Computed values

ordered Hg0.5Zn0.5Se (space group Ima2, orthorhombic); PET-OMat-S (machine-learned potential); ΔHf: -0.43 eV per atom
Mg5ZrTa3 (space group C2/m, monoclinic), C2/m configuration, 50% heteroatomic pairs; HSE06 (remark: doubtful: it includes the strain energy of another functional's geometry); ΔHf: 0.13 eV per atom
PbSnZn2Se4 (space group R3m, rhombohedral); PBEsol; ΔHf: -0.42 eV per atom
B2 TaRu (space group Pm-3m); PET-OMat-S (machine-learned potential); ΔHf: -0.28 eV per atom
Co5Ag3 (space group Pmm2); PET-OMat-S (machine-learned potential); ΔHf: 0.38 eV per atom
LiAgSO4 (space group I-4, tetragonal); RPA@r²SCAN (remark: doubtful: it includes the strain energy of another functional's geometry); ΔHf: -1.51 eV per atom
Mg2Zn3S2O3 (space group P1, triclinic); r2SCAN; ΔHf: -1.71 eV per atom
AgAu3Bi4O8 (space group Imm2, orthorhombic); MACE-MPA-0 (machine-learned potential); ΔHf: -0.87 eV per atom
Ca2GdIr (space group Cmcm, orthorhombic); PBEsol; ΔHf: -0.35 eV per atom
MoNbCN (space group P4/mmm, tetragonal); PBEsol; ΔHf: -0.49 eV per atom
AuGaS2 (space group P42/m, tetragonal); PBEsol+D3(BJ) (remark: doubtful: it includes the strain energy of another functional's geometry); ΔHf: -0.33 eV per atom
CuClI (space group P-1, triclinic), P-1 configuration, 62% heteroatomic pairs; r2SCAN (remark: doubtful: it includes the strain energy of another functional's geometry); ΔHf: -0.48 eV per atom
LiAgB2S4 (space group I-4); RPA@r²SCAN; ΔHf: -0.73 eV per atom
CaCoNi3O8 (space group R-3m, rhombohedral); r2SCAN; ΔHf: -1.44 eV per atom
Sn2ZrS4Se2 (space group C2/m, monoclinic); LDA (remark: doubtful: it includes the strain energy of another functional's geometry); ΔHf: -0.80 eV per atom
Ti2RuFeO6 (space group Cm, monoclinic); BLYP (remark: doubtful: it includes the strain energy of another functional's geometry); ΔHf: -2.15 eV per atom